DFT results

Ag2AlSiSr (Imm2); DFT (r2SCAN); cell volume per atom: 21.2 Å³/atom
CuSc2NpO8 (C2/m); r²SCAN shifted to the HSE06 gap (remark: Its Cu is formally divalent, but has no moment here. Opposed spins weren't tried, and may lie lower and have a far wider gap, so this state and its values may be false); refractive index at 589 nm in a direction 28° from the a axis: 2.25; principal refractive index at 589 nm (axis inclined 35° to c): 2.65; index of refraction along b at a wavelength of 589 nm: 2.76
PbS4ThTl2 (P2/m); r²SCAN+rVV10; electric field gradient Vzz at Pb: 7.12 ×10²¹ V/m²; electric field gradient asymmetry η at the lead nucleus: 0.22; electric field gradient Vzz at Th: 17.9 ×10²¹ V/m²; electric field gradient asymmetry η at the thorium nucleus: 0.58; Th quadrupolar coupling magnitude: 1346 MHz; highest pure quadrupole resonance frequency of thorium: 382 MHz
Ga3NiSc8 (P6_3mc); DFT (r2SCAN); average net Bader charge per Sc atom: 1.31 e; average net Bader charge per Ni atom: -3.08 e; average net Bader charge per Ga atom: -2.46 e
AgPd5Pt4 (P4/mmm); DFT (r2SCAN); reflectivity (450 nm): 66 %; reflectivity (550 nm): 72 %; reflectivity (633 nm): 76 %; reflectivity (650 nm): 77 %
BiPd14Y (P4/mmm); DFT (r2SCAN); reflectivity (450 nm): 54 %; reflectivity (550 nm): 59 %; reflectivity (633 nm): 62 %; reflectivity (650 nm): 63 %
Y6CuAl2 (P42/mnm); DFT (r2SCAN); formation energy per atom: -0.23 eV per atom
LaMgSrZn (F-43m); DFT (r2SCAN); perceptual lightness L*: 86; colour parameter a*: -11; b*: 16; chroma in the CIE L*a*b* colour space: 19
Au5HfSc4 (P4/mmm); DFT (r2SCAN); nearest-neighbour bond length d(Sc–Au): 2.93 Å; nearest-neighbour bond length d(Hf–Au): 2.94 Å
BiCrF5 (C2/c); r²SCAN+U; energy separation to the next valence band of the same spin: 0.00 eV
KCr3(SO4)2(OH)6 (R-3m); r²SCAN+U; S 3p orbital occupancy per atom: 1.2; centroid of the occupied S 3p PDOS (E_VBM = 0): -7.76 eV; O 2p orbital occupancy per atom: 5.0; centroid of the occupied O 2p PDOS (E_VBM = 0): -4.25 eV
Pt2S6Sn (C2/m); GW (G₀W₀@r²SCAN); calculated direct band gap: 2.30 eV; quasiparticle renormalization factor Z at the VBM: 0.74; renormalisation factor Z at the conduction-band minimum: 0.77; calculated electronic band gap Eg with SOC included: 2.03 eV; calculated direct band gap with SOC: 2.30 eV
Ni8PtY3 (R3m); DFT (r2SCAN); Y 4d orbital occupancy per atom: 2.4; occupied Y 4d band center relative to the Fermi level: -2.63 eV; Ni 3d orbital occupancy per atom: 8.8; occupied Ni 3d band center relative to the Fermi level: -1.77 eV; Pt 5d orbital occupancy per atom: 9.1; occupied Pt 5d band center relative to the Fermi level: -2.92 eV
K2NpO6Tl (Fm-3m); r²SCAN shifted to the HSE06 gap + SOC; n∞: 2.18; ε_inf: 4.77; real part of the complex refractive index at 589 nm: 2.31; photon energy hν at the 1 per micron onset of direct absorption: 2.74 eV; calculated absorption edge offset above Eg: 0.48 eV; photon energy hν at the 10 per micron onset of direct absorption: 3.65 eV
CaMg3 (Cmcm); DFT (r2SCAN); reflectivity (450 nm): 76 %; reflectivity (550 nm): 82 %; reflectivity (633 nm): 82 %; reflectivity (650 nm): 82 %
NiO6SbSn (C2/c); r²SCAN+U; K/μ: 2.06; speed of sound (longitudinal): 6.13 km/s; transverse sound velocity: 3.33 km/s; average speed of sound: 3.71 km/s; Debye temperature θD: 490 K; theoretical minimum κL: 1.4 W m-1 K-1